W2SeTe3 (P3m1), +1.2% biaxial strain in the (0001) plane | MS2 | calculated E$_{gap}$: 0.56 eV
layered hexagonal AlN, +1.5% biaxial strain in the (10-10) plane | GW (G0W0 from PBE) | calculated E$_{gap}$: 4.54 eV [expt.: unstrained AlN (adamantine, P63mc): band gap 6.2 eV (300 K)]